Calculated properties

Task: estimate the DFT (r2SCAN) result for ScCoSn in Pnma.
Answer: electrons per atom (filled shells, Sc 3d) 1.9, band centre from the Fermi level (filled shells, Sc 3d) -1.84 eV, electrons per atom (filled shells, Co 3d) 7.9, band centre from the Fermi level (filled shells, Co 3d) -2.04 eV, electrons per atom (filled shells, Sn 5s) 1.4 and band centre from the Fermi level (filled shells, Sn 5s) -8.07 eV

Q: What does DFT (r2SCAN) give for Zn4B6O13 in I-43m?
A: The electrons per atom (filled shells, Zn 3d) is 9.9, the band centre from the valence band top (filled shells, Zn 3d) is -4.08 eV, the electrons per atom (filled shells, B 2p) is 1.1, the band centre from the valence band top (filled shells, B 2p) is -5.75 eV, the electrons per atom (filled shells, O 2p) is 5.1 and the band centre from the valence band top (filled shells, O 2p) is -3.27 eV.

Task: estimate the DFT (r2SCAN) result for YO<sub>2</sub> in P-1.
Answer: electrons per atom (filled shells, Y 4d) 1.2, band centre from the valence band top (filled shells, Y 4d) -2.07 eV, electrons per atom (filled shells, O 2p) 4.7 and band centre from the valence band top (filled shells, O 2p) -2.07 eV

Task: estimate the r²SCAN+U result for β-MnTe<sub>2</sub>O<sub>5</sub>.
Answer: electrons per atom (filled shells, O 2p) 5.1 and band centre from the valence band top (filled shells, O 2p) -3.94 eV

Task: estimate the DFT (r2SCAN) result for Ag<sub>3</sub>Bi<sub>4</sub>S<sub>8</sub> in C2/m.
Answer: electrons per atom (filled shells, Ag 4d) 9.8, band centre from the Fermi level (filled shells, Ag 4d) -3.36 eV, electrons per atom (filled shells, Bi 6s) 1.9, band centre from the Fermi level (filled shells, Bi 6s) -10.53 eV, electrons per atom (filled shells, Bi 6p) 2.2 and electrons per atom (filled shells, S 3p) 4.7

Q: What does DFT (r2SCAN) give for BaGd<sub>2</sub>PdO<sub>5</sub> in P4/mbm?
A: The electrons per atom (filled shells, Pd 4d) is 8.5, the band centre from the valence band top (filled shells, Pd 4d) is -2.37 eV, the electrons per atom (filled shells, O 2p) is 5.0 and the band centre from the valence band top (filled shells, O 2p) is -2.52 eV.

Task: estimate the DFT (r2SCAN) result for Zn<sub>2</sub>Ga<sub>4</sub>Al<sub>3</sub> in P3m1.
Answer: electrons per atom (filled shells, Zn 3d) 10, band centre from the Fermi level (filled shells, Zn 3d) -7.77 eV, electrons per atom (filled shells, Ga 4s) 1.2, band centre from the Fermi level (filled shells, Ga 4s) -5.40 eV, electrons per atom (filled shells, Ga 4p) 2.0 and band centre from the Fermi level (filled shells, Ga 4p) -4.50 eV

Q: What does DFT (r2SCAN) give for Sr<sub>3</sub>Ga<sub>2</sub>Ge<sub>2</sub> in Immm?
A: The electrons per atom (filled shells, Ga 4s) is 1.2, the band centre from the Fermi level (filled shells, Ga 4s) is -6.86 eV, the electrons per atom (filled shells, Ga 4p) is 2.6, the band centre from the Fermi level (filled shells, Ga 4p) is -2.80 eV, the electrons per atom (filled shells, Ge 4s) is 1.5 and the band centre from the Fermi level (filled shells, Ge 4s) is -8.37 eV.

Q: What does DFT (r2SCAN) give for VNi2Pt2 in C2/m?
A: The electrons per atom (filled shells, V 3d) is 3.9, the band centre from the Fermi level (filled shells, V 3d) is -2.37 eV, the electrons per atom (filled shells, Ni 3d) is 8.8, the band centre from the Fermi level (filled shells, Ni 3d) is -1.91 eV, the electrons per atom (filled shells, Pt 5d) is 8.9 and the band centre from the Fermi level (filled shells, Pt 5d) is -4.11 eV.

Q: What does DFT (r2SCAN) give for ThMgIr<sub>2</sub>H<sub>6</sub> in R-3m?
A: The electrons per atom (filled shells, Th 6d) is 2.5, the band centre from the valence band top (filled shells, Th 6d) is -4.37 eV, the electrons per atom (filled shells, Th 5f) is 0.7, the band centre from the valence band top (filled shells, Th 5f) is -2.62 eV, the electrons per atom (filled shells, Ir 5d) is 8.1 and the band centre from the valence band top (filled shells, Ir 5d) is -3.13 eV.

Task: estimate the DFT (r2SCAN) result for Cu2CoSiS4 in I-42m.
Answer: electrons per atom (filled shells, Cu 3d) 9.7, band centre from the valence band top (filled shells, Cu 3d) -2.11 eV, electrons per atom (filled shells, Co 3d) 7.5, band centre from the valence band top (filled shells, Co 3d) -2.98 eV, electrons per atom (filled shells, Si 3p) 2.2 and electrons per atom (filled shells, S 3p) 4.8

Q: What does r²SCAN+rVV10 give for Ba<sub>2</sub>BiUS<sub>6</sub> in C2/m?
A: The electrons per atom (filled shells, U 5f) is 2.9, the band centre from the valence band top (filled shells, U 5f) is -0.87 eV, the electrons per atom (filled shells, S 3p) is 4.8 and the band centre from the valence band top (filled shells, S 3p) is -1.96 eV.

Task: estimate the DFT (r2SCAN) result for Sc<sub>2</sub>Pt<sub>3</sub>AuSi<sub>4</sub> in P-4m2.
Answer: electrons per atom (filled shells, Si 3p) 3.0 and band centre from the Fermi level (filled shells, Si 3p) -4.49 eV

Q: What does DFT (r2SCAN) give for Mg3Ni2In4 in C2/m?
A: The electrons per atom (filled shells, Ni 3d) is 9.0, the band centre from the Fermi level (filled shells, Ni 3d) is -1.61 eV, the electrons per atom (filled shells, In 5s) is 1.3, the band centre from the Fermi level (filled shells, In 5s) is -5.73 eV, the electrons per atom (filled shells, In 5p) is 2.7 and the band centre from the Fermi level (filled shells, In 5p) is -3.12 eV.

Task: estimate the DFT (r2SCAN) result for YPdCu in P-6m2.
Answer: electrons per atom (filled shells, Y 4d) 2.0, band centre from the Fermi level (filled shells, Y 4d) -2.65 eV, electrons per atom (filled shells, Pd 4d) 9.4, band centre from the Fermi level (filled shells, Pd 4d) -3.37 eV, electrons per atom (filled shells, Cu 3d) 9.7 and band centre from the Fermi level (filled shells, Cu 3d) -3.02 eV

Q: What does DFT (r2SCAN) give for Sc<sub>4</sub>SnC<sub>2</sub>Bi in P-6m2?
A: The electrons per atom (filled shells, Sc 3d) is 1.7, the electrons per atom (filled shells, Sn 5s) is 1.5, the band centre from the Fermi level (filled shells, Sn 5s) is -7.08 eV, the electrons per atom (filled shells, Sn 5p) is 2.9, the band centre from the Fermi level (filled shells, Sn 5p) is -2.31 eV and the electrons per atom (filled shells, C 2p) is 3.5.